Calculated properties

r²SCAN+rVV10 predicts that C8H16N4O5 (space group P21) has an average Bader volume of C of 7.8 Å^3, an average Bader volume of H of 3.8 Å^3, an average Bader volume of O of 17.3 Å^3 and an average Bader volume of N of 13.8 Å^3.